DFT results

AlTi2C (P63/mmc, hexagonal), Ag_Al
functional: PBEsol on r2SCAN geometries
remark: not checked against measurements
solution energy of Ag relative to bulk Ag and bulk Al: 1.26 eV

NiSi (Pnma, orthorhombic), Ge_Si
functional: RPBE on r2SCAN geometries
remark: not checked against measurements
solution energy of Ge relative to bulk Ge and bulk Si: 0.48 eV

amorphous Al2SiO5 network, one Ar atom, energetically preferred site in one glass model, centered 2.48 Å from the nearest atom of the unperturbed network, closest approach Ar–O at 2.80 Å
functional: r2SCAN on r2SCAN+rVV10 geometries
remark: not checked against measurements; a learned potential made the glass; bonds of the glass change; counted from a lower form of the glass
dissolution energy (referenced to the free gas, negative if favorable): 0.88 eV

an extra Pd atom in amorphous Ta2N, relaxed from the largest voids, mean over sites
functional: RPBE on r2SCAN geometries
remark: not checked against measurements; a learned potential made the glass; the glass settled further at some sites
E_sol vs. bulk Pd: -0.42 eV

single La atom inserted into an amorphous SiCN:H network with 39 at.% H, in charge state +3, E_F = (E_VBM + E_CBM)/2, averaged over the most favourable site per cell
functional: DFT (r2SCAN)
remark: not checked against measurements; the glass is a bond-switching model; the glass settled further in some cells
E_sol vs. bulk La: 2.21 eV
incorporation energy relative to an isolated La atom: -1.72 eV

TiSi2 (Fddd), interstitial Rh
functional: DFT (r2SCAN)
remark: not checked against measurements
impurity formation energy of Rh with μ_Rh = E_bulk(Rh): 1.42 eV

a-SiOₓ, x = 1.5, with a single Ga interstitial, for q = 0, averaged over cells with only the lowest-energy site of each counted
functional: r2SCAN+rVV10 on r2SCAN geometries
remark: not checked against measurements; the glass is a bond-switching model; the glass settled further in some cells
E_sol vs. bulk Ga: 1.86 eV
incorporation energy relative to an isolated Ga atom: -1.17 eV

Al3Sc (Pm-3m), Mo on Al's site, rich limits set by the pure elements or spontaneous vacancies, ignoring other compounds
functional: optB86b-vdW on r2SCAN geometries
remark: not checked against measurements
solution energy of Mo under Al-rich conditions, relative to bulk Mo: 0.90 eV
solution energy of Mo under Sc-rich conditions, relative to bulk Mo: 0.26 eV

Ti2CN (I41/amd), H trapped at a vacancy of Ti, H next to 1 C, including the vacancy's formation, H taken from H2 gas, removed Ti referred to the pure element
functional: PBEsol on rescaled r2SCAN geometries
remark: not checked against measurements
solution energy without ZPE correction: 5.54 eV
dissolution energy with r2SCAN zero-point correction: 5.65 eV

Ti2N (P42/mnm, tetragonal), Ni_Ti
functional: PBEsol on r2SCAN geometries
remark: not checked against measurements
solution energy of Ni relative to bulk Ni and bulk Ti: 2.56 eV

amorphous SiO2 with one OH group to six Si (modelled as Si36O75H6), one Ar atom, at one cell's lowest site, centred 3.49 Å from the nearest atom of the undisturbed glass, closest contact Ar to O 3.49 Å
functional: PBE0-D3(BJ) on r2SCAN+rVV10 geometries
remark: not checked against measurements; the glass is a bond-switching model
dissolution energy (referenced to the free gas, negative if favorable): -0.26 eV

AlRu (Pm-3m, cubic), F at a vacancy trap on the Ru sublattice, 2 Al and 2 Ru around F, counting Ru vacancy formation relative to pure Ru, F supplied by HF with loss of H2
functional: DFT (r2SCAN)
remark: not checked against measurements
solution energy without ZPE correction: 2.51 eV
ZPE-corrected solution energy: 2.44 eV

IrO2 (P42/mnm, tetragonal), H at a vacancy trap on the Ir sublattice, H neighboring 1 O, incl. Ir vacancy formation, μ_H from H2(g), μ_Ir from pure Ir
functional: RPBE on rescaled r2SCAN geometries
remark: not checked against measurements
solution energy without ZPE correction: 0.97 eV
dissolution energy with r2SCAN zero-point correction: 1.13 eV

normal-density amorphous SiO2 generated by bond switching, one triplet O2 molecule, most favorable site in one cell, center to nearest glass atom 3.02 Å before insertion, shortest contact after insertion 3.02 Å for O–O
functional: rev-vdW-DF2 on r2SCAN+rVV10 geometries
remark: not checked against measurements; the glass is a bond-switching model; the search can miss sites where the gas takes an electron or reacts
dissolution energy (referenced to the free gas, negative if favorable): -0.24 eV

an extra Cu atom in hydrogenated amorphous silicon nitride (SiN:H) with 20% H, charge -1, Fermi level at mid-gap, mean over cells' lowest sites
functional: r2SCAN+rVV10 on r2SCAN geometries
remark: not checked against measurements; the glass is a bond-switching model; the guest binds to a flaw of the glass in some cells
E_sol vs. bulk Cu: 1.65 eV
incorporation energy relative to an isolated Cu atom: -2.48 eV

TiN (Fm-3m, cubic), Pt_N, chemical potentials bounded by the elemental phases or spontaneous vacancy formation, competing compounds not considered
functional: DFT (r2SCAN)
remark: not checked against measurements
solution energy of Pt under Ti-rich conditions, relative to bulk Pt: 4.07 eV
solution energy of Pt under N-rich conditions, relative to bulk Pt: 6.28 eV